Simulation summary

## a free-standing (110) film of 6 cation layers cut from rutile (P42/mnm) TiO2, 2×1 cell, bare, doped with 2 Lu for Ti and 1 O vacancy per 38 Å² cell, dopants in the middle layers
r2SCAN on r2SCAN+rVV10 geometries results
remark: not checked against measurements
solution energy (taking up bixbyite Lu2O3 and giving off rutile TiO2): 1.214 eV per Lu
doping-induced change in vacuum-level offset (absolute value): 0.91 eV